{"formula": "hexagonal Hf₃Nb₂Sn₃", "sg": "P6₃/mcm", "xc": "r²SCAN", "resistivity × MFP, worst axis [×10⁻¹⁶ Ω m²]": 30.0}
{"formula": "tetragonal CaGe₃Pt", "sg": "I4mm", "xc": "r²SCAN", "resistivity × MFP, worst axis [×10⁻¹⁶ Ω m²]": 19.4}